Simulation summary

According to r2SCAN+rVV10, the reaction Si-N + H2O → Si-OH + H-N of one molecule with one Si-N bond in silicon-rich hydrogenated amorphous silicon nitride (SiN:H) with 13% H (modelled as Si52N56H16) (at one 1.73 Å bond picked as typical, with the attacked Si bonded to 1 H, 2 N and 1 Si, and the leaving N to 3 Si at angles of 108° and 127° to the bond, with the molecule beside it, before it reacts) (remark: the glass is a bond-switching model; other bonds change too) has a Bader charge of the attacked Si of 1.89 e, a Bader charge of the leaving N of -2.33 e, a Bader charge of the molecule's O of -1.32 e and a Bader charge of the transferred H of 0.63 e.